DFT results

Crystal  Symmetry  Functional  Formation energy [eV/atom]
monoclinic InWO4  C2/m, monoclinic  r2SCAN  -2.07